## Mg4ZnHg3F8 in R-3m
DFT-HSE06 results
remark: doubtful: it includes the strain energy of another functional's geometry
E$_{mix}$ (ref. MgHgF$_2$ and MgZnF$_2$, both R$\bar{3}$m): -3.368 meV per atom

## Pt$_6$Cu$_5$Sb in #71, (001) surface, t$_{film}$ = 11.9 Å
DFT-HSE06 results
remark: doubtful: it includes the strain energy of another functional's geometry
surface energy γ: 1.88 J/m²

## MnCu$_3$Al$_4$ in #123, neutral vacancy on the Cu sublattice (next to 8 Al, 5 Cu and 1 Mn), relative to the pure elements, supercell of 32 atoms
optPBE-vdW results
remark: doubtful: it includes the strain energy of another functional's geometry
E$_{form}$: -0.02 eV

## ZrTi$_2$TaGe$_2$ in #99, Ti-site Hf, 1 out of 8
r2SCAN+rVV10 results
average DOS within approximately ±0.4 eV of the Fermi level: 0.645 states/eV per atom

## ScVSb in #62, (001) surface, t$_{film}$ = 12.6 Å
DFT-r2SCAN results
average distance from each atom to its closest neighbor: 2.725 angstrom
slab thickness between the outermost nuclei: 11.22 angstrom
minimum atomic pair distance r$_{min}$: 2.569 angstrom

## Cs$_2$TaBr$_3$ClI$_2$ in #42
DFT-HSE06 results
E$_{mix}$ (ref. Cs$_2$TaCl$_4$I$_2$ and Cs$_2$TaBr$_4$I$_2$, both I4/mmm): -10.62 meV per atom

## ordered Mg$_{0.2}$Hg$_{0.8}$Te in #8, Hg-site In (site 3 of 4), 1 out of 12
DFT-PBEsol results
remark: doubtful
ΔE$_{sub}$: -0.02 eV

## LiC$_2$O$_2$ in #12
r2SCAN+D4 results
computed largest energy gap near the Fermi level: 2.555 eV
computed HOMO-LUMO gap: 2.555 eV